r2SCAN+D4 gives Bi4As2Se3 (P-3m1) a formation energy of -0.2 eV per atom.
r2SCAN gives AuAl (Pnma) a formation energy of -0.4 eV per atom. In the lab, AuAl (phase not stated) shows a formation enthalpy of -77.4 kJ/mol (assumed ordered).
r2SCAN predicts that In4C4PH12ClF12 (Cm) has a formation energy of -1.4 eV per atom.
r2SCAN predicts that Ga2TaO5 (P1) has a formation energy of -2.4 eV per atom.
r2SCAN+rVV10 predicts that yttrium platinum titanium telluride (YPtTiTe5) (P-3m1) has a formation energy of -0.9 eV per atom.
r2SCAN predicts that K2 Po4 Rb2 Zr1 (P-42c) has a formation energy of -1.1 eV per atom.
r2SCAN gives intermetallic Zr3Pt2 (I4/mmm) a formation energy of -0.8 eV per atom.
r2SCAN predicts that niobium boride (Nb5B3) (P-1) has a formation energy of -0.6 eV per atom.
r2SCAN+rVV10 gives B12OS (R3m) a formation energy of -0.5 eV per atom.
PBEsol predicts that intermetallic Ni4Pd4Cu (I4/mmm) has a formation energy of 0.0 eV per atom.
r2SCAN+U gives MnTi2GeO6 (R-3) a formation energy of -2.6 eV per atom.
r2SCAN predicts that yttrium gallium nitride (YGa3N4) (P6_3mc) has a formation energy of -0.8 eV per atom.
r2SCAN gives alpha-boron suboxide a formation energy of -0.8 eV per atom.
r2SCAN gives Na2Mg3Pb2 (P21/m) a formation energy of -0.2 eV per atom.
r2SCAN+U+rVV10 predicts that copper molybdenum oxide (CuMoO3) (R-3m) has a formation energy of -1.4 eV per atom.
r2SCAN+U gives aluminum molybdenum oxide (AlMo3O6) (R-3) a formation energy of -2.3 eV per atom.
r2SCAN predicts that O12 Sb1 Sc6 (R-3) has a formation energy of -3.3 eV per atom.
r2SCAN predicts that tungsten ruthenium carbide (W2RuC) (P6_3/mmc) has a formation energy of 0.1 eV per atom.
r2SCAN+rVV10 gives yttrium titanium antimonide (Y4TiSb5) (R-3m) a formation energy of -1.2 eV per atom.
r2SCAN predicts that barium silver tantalum oxide (Ba2AgTaO5) (I4/mmm) has a formation energy of -2.7 eV per atom.
r2SCAN gives Ga4O3 (P212121) a formation energy of -1.4 eV per atom.
r2SCAN gives Al2 F15 Sb3 (P31m) a formation energy of -3.0 eV per atom.
r2SCAN+U predicts that Cd1 Cu2 Mg2 Ni1 O16 V4 (C2/m) has a formation energy of -2.1 eV per atom.
r2SCAN gives intermetallic FeCo (R-3m) a formation energy of 0.0 eV per atom.